Q: What does a learned potential, on a structure that the potential relaxed and DFT didn't give for monoclinic B3 F13 O2 in C2, #5?
A: The volume by a learned potential, on a structure that it relaxed and DFT didn't is 13.89 Å³ per atom, the formation energy by a learned potential, on a structure that it relaxed and DFT didn't is -2.004 eV per atom and the energy above rivals by a learned potential, on a structure that it relaxed and DFT didn't is 31 meV per atom.

Q: What does a learned potential, on a structure that the potential relaxed and DFT didn't give for hexagonal Mg5 Si3 in P6$_{3}$/mcm, #193?
A: The volume by a learned potential, on a structure that it relaxed and DFT didn't is 19.09 Å³ per atom, the formation energy by a learned potential, on a structure that it relaxed and DFT didn't is -0.024 eV per atom and the energy above rivals by a learned potential, on a structure that it relaxed and DFT didn't is 167 meV per atom.

Q: What does a learned potential, on a structure that the potential relaxed and DFT didn't give for tetragonal Cu1 In8 Tc2 in P4/mmm, #123?
A: The volume by a learned potential, on a structure that it relaxed and DFT didn't is 22.28 Å³ per atom, the formation energy by a learned potential, on a structure that it relaxed and DFT didn't is -0.022 eV per atom and the energy above rivals by a learned potential, on a structure that it relaxed and DFT didn't is 17 meV per atom.

Task: estimate the a learned potential, on a structure that the potential relaxed and DFT didn't result for Zr2Nb12N in P4/mmm.
Answer: volume by a learned potential, on a structure that it relaxed and DFT didn't 17.48 Å³ per atom, formation energy by a learned potential, on a structure that it relaxed and DFT didn't -0.223 eV per atom and energy above rivals by a learned potential, on a structure that it relaxed and DFT didn't 46 meV per atom

Q: What does a learned potential, on a structure that the potential relaxed and DFT didn't give for orthorhombic Ge1 Ti1 in Cmcm, #63?
A: The volume by a learned potential, on a structure that it relaxed and DFT didn't is 15.91 Å³ per atom, the formation energy by a learned potential, on a structure that it relaxed and DFT didn't is -0.573 eV per atom and the energy above rivals by a learned potential, on a structure that it relaxed and DFT didn't is 43 meV per atom.

Task: estimate the a learned potential, on a structure that the potential relaxed and DFT didn't result for rhombohedral C4 Nb5 O1 in R-3m, #166.
Answer: volume by a learned potential, on a structure that it relaxed and DFT didn't 11.10 Å³ per atom, formation energy by a learned potential, on a structure that it relaxed and DFT didn't -0.930 eV per atom and energy above rivals by a learned potential, on a structure that it relaxed and DFT didn't 97 meV per atom

Q: What does a learned potential, on a structure that the potential relaxed and DFT didn't give for cubic Hf1 W3 in Fm-3m, #225?
A: The volume by a learned potential, on a structure that it relaxed and DFT didn't is 16.77 Å³ per atom, the formation energy by a learned potential, on a structure that it relaxed and DFT didn't is 0.065 eV per atom and the energy above rivals by a learned potential, on a structure that it relaxed and DFT didn't is 169 meV per atom.

Q: What does a learned potential, on a structure that the potential relaxed and DFT didn't give for trigonal C1 Ca3 N3 in P3m1, #156?
A: The volume by a learned potential, on a structure that it relaxed and DFT didn't is 18.75 Å³ per atom, the formation energy by a learned potential, on a structure that it relaxed and DFT didn't is -0.771 eV per atom and the energy above rivals by a learned potential, on a structure that it relaxed and DFT didn't is 102 meV per atom.

Q: What does a learned potential, on a structure that the potential relaxed and DFT didn't give for trigonal Cu1 Ge1 Ni1 Zn1 in P-3m1, #164?
A: The volume by a learned potential, on a structure that it relaxed and DFT didn't is 13.16 Å³ per atom, the formation energy by a learned potential, on a structure that it relaxed and DFT didn't is -0.153 eV per atom and the energy above rivals by a learned potential, on a structure that it relaxed and DFT didn't is 71 meV per atom.

Task: estimate the a learned potential, on a structure that the potential relaxed and DFT didn't result for Li4Bi2O in P4/mmm.
Answer: volume by a learned potential, on a structure that it relaxed and DFT didn't 16.65 Å³ per atom, formation energy by a learned potential, on a structure that it relaxed and DFT didn't -1.093 eV per atom and energy above rivals by a learned potential, on a structure that it relaxed and DFT didn't 52 meV per atom

Task: estimate the a learned potential, on a structure that the potential relaxed and DFT didn't result for rhombohedral Ga1 O6 Pb2 Sb1 in R3, #146.
Answer: volume by a learned potential, on a structure that it relaxed and DFT didn't 15.81 Å³ per atom, formation energy by a learned potential, on a structure that it relaxed and DFT didn't -1.639 eV per atom and energy above rivals by a learned potential, on a structure that it relaxed and DFT didn't 11 meV per atom

Task: estimate the a learned potential, on a structure that the potential relaxed and DFT didn't result for hexagonal Ga1 In2 Pt3 in P6/mmm, #191.
Answer: volume by a learned potential, on a structure that it relaxed and DFT didn't 19.24 Å³ per atom, formation energy by a learned potential, on a structure that it relaxed and DFT didn't -0.507 eV per atom and energy above rivals by a learned potential, on a structure that it relaxed and DFT didn't 84 meV per atom